Calculated properties

rhombohedral Al₂HfSc₄ [R3̄m] was studied in r²SCAN, where its formation energy from the elements equals -0.26 eV/atom. Within r2SCAN+rVV10, rhombohedral OsLiF₆ [R3̄] (remark: doubtful: it relaxed to a cell whose proportions differ from the given one's by over 8%) is found to have a formation energy from the elements of -2.38 eV/atom. monoclinic Cu₄Ni₃Hf₂ [C2/m] was studied in r²SCAN, where its formation energy from the elements equals -0.32 eV/atom. Within GGA-PBEsol, orthorhombic TiCaN₂ [Pmmn] is found to have a formation energy from the elements of -1.53 eV/atom.